- yttrium scandium nitride YSc2N3 (P-3m1, No. 164): r²SCAN (remark: doubtful: it includes the strain energy of another functional's geometry) energy per atom referenced to the C2/m-ordered phase with 50% unlike pairs -11.10 meV/atom
- magnesium zinc oxide Mg2ZnO3 (C2/m, No. 12): LDA (remark: doubtful: it includes the strain energy of another functional's geometry) energy per atom referenced to the C2/m-ordered phase with 50% unlike pairs 5.548 meV/atom
- tantalum niobium carbide Ta2Nb4C3 (C2/m, No. 12), ordering with C2/m symmetry, 39% of pairs unlike: SevenNet-0 (machine-learned potential) energy per atom referenced to the C2/m-ordered phase with 50% unlike pairs 1.715 meV/atom
- Sc2InN3 (C2/m), C2/m order with 44% unlike pairs: MACE-MPA-0 (machine-learned potential) energy per atom referenced to the C2/m-ordered phase with 50% unlike pairs -2.936 meV/atom
- zirconium tantalum carbide ZrTa2C3 (C2/m, No. 12): PET-MAD-S 1.6 (machine-learned potential) energy per atom referenced to the C2/m-ordered phase with 50% unlike pairs -18.17 meV/atom
- aluminum scandium nitride AlSc2N3 (C2/m, No. 12): r²SCAN energy per atom referenced to the C2/m-ordered phase with 50% unlike pairs -49.83 meV/atom
- Hf3Nb3C2N4 (C2/m, No. 12), ordering with C2/m symmetry, 33% of pairs unlike: revTPSS (remark: doubtful: it includes the strain energy of another functional's geometry) energy per atom referenced to the C2/m-ordered phase with 50% unlike pairs 5.440 meV/atom